Simulation summary

r²SCAN+rVV10 run on (2×1)-reconstructed Si(100) surface with each dimer capped by one NH2 and one H and all NH2 on the same side of the row, band of the rock of NH2 bonded to Si (3 modes per cell) at the reacting site before the step N-H* + SiMe3(NMe2) → N-SiMe3* + HNMe2, simulation cell of 1.2 nm² finished: mean harmonic wavenumber weighted by IR intensity = 856 1/cm, harmonic frequency ω of the deuterated analog (D for H) = 644 1/cm
RPBE at r²SCAN's lattice run on α-quartz SiO2 (P3_221), aluminum substitutional on silicon adjacent to a nitrogen substitutional on oxygen, charge 0, C1 symmetry, local vibrational mode: the only one, mainly a stretch of Si-N, in a phonon gap (remark: its lab check passed, but had no case like this; may lie within the host's longitudinal optical band) finished: wave number within the harmonic approximation = 884 1/cm